DFT results

| formula | case | method | remark | result |
|---|---|---|---|---|
| uncharged 180° domain wall in an SnS-type monolayer of Sn2SSe (Sn and S above, Sn and Se below) | relaxation started from a wall between two rows, 6 cells per pair of walls | DFT-PBEsol | not checked against measurements; the wall may be at a saddle, and functionals differ widely | σ_DW (negative if stripe domains are more stable) 9.08 meV/Å; maximum polar displacement between domain walls normalized to the single-domain value 0.68 |
| unsupported ML h-BN | one impact of a neutral 25 eV Ar atom, incident along the normal, aimed at a point 0.1 Å from the middle of the widest gap between the top atoms, on a line that passes 1.35 Å from N at the top and 1.38 Å from B at the top, slab at 0 K, depths below the host's highest atom, negative above it | r²SCAN molecular dynamics | one trajectory, not a mean | E_kin of the slab at 1.2 fs 0.00 eV; E_kin of the slab at 7.1 fs 0.00 eV; E_kin of the slab at 13 fs 0.05 eV; E_kin of the slab at 20.6 fs 1.84 eV; E_kin of the slab at 22 fs 2.76 eV; E_kin of the slab at 49.1 fs 11.20 eV |
| free sheet of graphene | one impact of a neutral 25 eV F atom, incident along the normal, aimed at a point 0.1 Å from the highest C atom, on a line that passes 0.10 Å from C at the top and 1.36 Å from C at the top, slab at 0 K, depths below the host's highest atom, negative above it | r²SCAN molecular dynamics | one trajectory, not a mean | projectile depth in the 63.1 fs snapshot -1.78 angstrom |
| fluorite calcium difluoride | Sr_Ca, Δμ_i = 0 for all elements, relative to the elemental phases | DFT-HSE06 | not checked against measurements | defect formation energy at mid-gap 0.23 eV; q minimizing the formation energy E_f(q) at E_F = E_g/2 above the VBM 0.00 e; formation energy E_f of the defect with charge 0 for a Fermi level at the top of the valence band 0.23 eV |
| monoclinic hafnium(IV) oxide | Se_O, charge -1, spin 1/2, on the O site with 3 Hf at a mean 2.08 Å, about C1 symmetry, nucleus: O with 3 Hf at 2.03 to 2.18 Å, 2.18 Å from the atom with the most spin | DFT-HSE06 | - | ¹⁷O hyperfine coupling (A_xx + A_yy + A_zz)/3 -2.89 MHz; electron–nuclear dipolar coupling constant T for ¹⁷O (A∥ = A_iso + 2T) -2.36 MHz; ¹⁷O NQCC 1.81 MHz; quadrupolar asymmetry parameter η_Q 0.75; Voronoi spin population of the atom 0.051 electrons; p-projected spin magnetization within the atom's PAW sphere 0.003 electrons |
| (110)-oriented W surface carrying 50% of a monolayer of O in threefold hollows with 2×1 ordering | reaction Ti(NMe2)4 → Ti(NMe2)3* + NMe2* (dissociative adsorption), surface supercell of 1.13 nm² | r²SCAN+rVV10 | - | transition-state interatomic distance of the Ti–N bond broken in the reaction 2.61 angstrom; lower limit of the transition-state imaginary frequency 139 cm^-1 |
| additional O atom in a-Cu50Zr50 | in a single cell, at the most stable site, nearest Zr atoms at 2.18, 2.23, 2.28, 2.34, 2.36, 2.49 Å, bare DFT energy without ZPE | PBEsol on rescaled r²SCAN geometries | not checked against measurements; a learned potential made the glass | incorporation energy per atom at the most stable site (triplet O2 gas reference) -5.68 eV |
| amorphous In-Ga-Zn oxide (In:Ga:Zn = 1:2:1) | O atom (bonded to 1 In and 2 Ga; 3.27 Å from the defect) at an O vacancy with one H 3.9 Å away (charge -1; as H on metal; the missing O was bonded to 2 Ga and 1 Zn; the metals nearest to the vacant site are Ga at 1.3 Å, Ga at 2.1 Å, In at 2.1 Å, Ga at 3.3 Å and Ga at 3.4 Å) | DFT-r2SCAN | not checked against measurements; a learned potential made the glass; metals trap two of the electrons, and in HSE06 such forms are almost never as stable as charge +1; without the cell's charged background, about 0.2 eV higher per unit of positive charge; with the core hole its sign may differ | O 1s binding energy shift in the initial-state approximation, relative to the O mean in the pristine film -0.37 eV; O 1s BE shift (initial state only, same atom, defective minus pristine) -0.35 eV |